{"formula": "ordered Ti2Mo0.5W0.5P2", "sg": "P4/m, #83", "xc": "r²SCAN-L", "density of states within about 0.4 eV of the Fermi level [states/eV per atom]": 0.597, "energy of mixing from Ti2WP2 and Ti2MoP2 in the P4/mbm structure [meV/atom]": -0.898}
{"formula": "Y4SiSb2", "sg": "I-42d, #122", "case": "Ti substituting for Y (TiY), 1 in 16", "xc": "hybrid DFT (HSE06)", "density of states within about 0.4 eV of the Fermi level [states/eV per atom]": 0.475, "spin polarisation near the Fermi level [%]": 21.84, "net spin moment of the cell [μB]": 8.544, "largest spin moment on one atom [μB]": 1.737}
{"formula": "PtSeTe", "sg": "P-3m1, #164", "case": "Bi substituting for Te (BiTe), 12.5% Bi", "xc": "DFT (LDA)", "density of states within about 0.4 eV of the Fermi level [states/eV per atom]": 0.338}
{"formula": "TiMo2TaSi4", "sg": "Pmm2, #25", "case": "neutral Si vacancy (VSi) (next to 4 Mo, 6 Si, 1 Ta and 1 Ti), 32-atom cell", "xc": "hybrid DFT (HSE06)", "density of states within about 0.4 eV of the Fermi level [states/eV per atom]": 0.387}
{"formula": "Ca3Ni7B2", "sg": "C2/m, #12", "case": "Fe substituting for Ni (FeNi) (12-fold site), 1 in 21", "xc": "N12", "density of states within about 0.4 eV of the Fermi level [states/eV per atom]": 0.482, "spin polarisation near the Fermi level [%]": -13.43, "net spin moment of the cell [μB]": 1.485, "largest spin moment on one atom [μB]": 1.519}
{"formula": "WOs2Sn", "sg": "P4/mmm", "xc": "DFT (r2SCAN)", "density of states within about 0.4 eV of the Fermi level [states/eV per atom]": 0.657}
{"formula": "Sr2Au3Ga", "sg": "Pmm2, #25", "xc": "mBEEF", "density of states within about 0.4 eV of the Fermi level [states/eV per atom]": 0.500}
{"formula": "Y2Ir3Zn", "sg": "R-3m, #166", "xc": "r²SCAN+rVV10", "density of states within about 0.4 eV of the Fermi level [states/eV per atom]": 0.663}
{"formula": "Ta11Nb", "sg": "C2/m, #12", "xc": "DFT-PBEsol", "density of states within about 0.4 eV of the Fermi level [states/eV per atom]": 1.307}
{"formula": "2H-niobium disulfide", "sg": "P63/mmc, #194", "case": "Au substituting for Nb (AuNb), 1 in 8", "xc": "GFN1-xTB (tight binding)", "remark": "doubtful: it relaxed to a cell whose proportions differ from the given one's by over 8%", "density of states within about 0.4 eV of the Fermi level [states/eV per atom]": 0.756}
{"formula": "1T-tantalum disulfide", "case": "Pb substituting for Ta (PbTa), 25% Pb", "xc": "optB88-vdW", "density of states within about 0.4 eV of the Fermi level [states/eV per atom]": 0.302}
{"formula": "Mn2Co21B6", "sg": "Fm-3m, #225", "xc": "DFT (r2SCAN)", "density of states within about 0.4 eV of the Fermi level [states/eV per atom]": 0.928, "spin polarisation near the Fermi level [%]": -53.66, "largest spin moment on one atom [μB]": 3.547}
{"formula": "Hf3Zr6N", "sg": "Cmc21", "xc": "TM", "density of states within about 0.4 eV of the Fermi level [states/eV per atom]": 0.819}
{"formula": "Sr8ZnBi5", "sg": "I-4, #82", "case": "neutral Bi self-interstitial (Bi_i), 28-atom cell", "xc": "HISS", "remark": "doubtful: a label or description may not fit the structure that was computed", "density of states within about 0.4 eV of the Fermi level [states/eV per atom]": 0.175}
{"formula": "UCu2As2", "sg": "P-3m1", "xc": "MS-B86bl", "density of states within about 0.4 eV of the Fermi level [states/eV per atom]": 0.723, "spin polarisation near the Fermi level [%]": 89.58, "largest spin moment on one atom [μB]": 2.023}
{"formula": "L12 TiPd3", "xc": "MS-PBEl", "density of states within about 0.4 eV of the Fermi level [states/eV per atom]": 0.670}
{"formula": "Hf4ZrC4N", "sg": "R3m, #160", "xc": "r²SCAN+SOC", "density of states within about 0.4 eV of the Fermi level [states/eV per atom]": 0.140}
{"formula": "Sr2AgCu3As4", "sg": "P-4m2, #115", "case": "neutral As vacancy (VAs) (site 2 of 3), 30-atom cell", "xc": "r²SCAN+D3(BJ)", "density of states within about 0.4 eV of the Fermi level [states/eV per atom]": 0.323}
{"formula": "Ta4VGe3", "sg": "C2/c, #15", "case": "neutral Ge-on-Ta antisite defect (Ge_Ta), 32-atom cell", "xc": "DFT-PBEsol", "density of states within about 0.4 eV of the Fermi level [states/eV per atom]": 0.559}
{"formula": "CaAg2ZnF8", "sg": "C2/m, #12", "case": "neutral Cu interstitial (Cu_i), 24-atom cell", "xc": "hybrid DFT (HSE06)", "density of states within about 0.4 eV of the Fermi level [states/eV per atom]": 0.111, "spin polarisation near the Fermi level [%]": -78.23, "net spin moment of the cell [μB]": 3, "largest spin moment on one atom [μB]": 0.824}
{"formula": "Ba2Pd4AuGe3", "sg": "P-4m2, #115", "case": "neutral Pd-on-Ge antisite defect (PdGe) (4-fold site), 30-atom cell", "xc": "DFT (LDA)", "density of states within about 0.4 eV of the Fermi level [states/eV per atom]": 0.507}
{"formula": "FeBi2", "sg": "I4/mcm, #140", "xc": "DFT-PBEsol", "density of states within about 0.4 eV of the Fermi level [states/eV per atom]": 0.947, "spin polarisation near the Fermi level [%]": -57.78, "largest spin moment on one atom [μB]": 2.475}
{"formula": "TiMo3Se3Te5", "sg": "P1, #1", "case": "neutral Te vacancy (VTe) (site 1 of 5), 24-atom cell", "xc": "DFT (LDA)", "density of states within about 0.4 eV of the Fermi level [states/eV per atom]": 0.555}
{"formula": "Co2ZnSi", "sg": "Fm-3m, #225", "case": "Ni substituting for Si (NiSi), 1 in 8", "xc": "DFT (r2SCAN)", "density of states within about 0.4 eV of the Fermi level [states/eV per atom]": 0.560}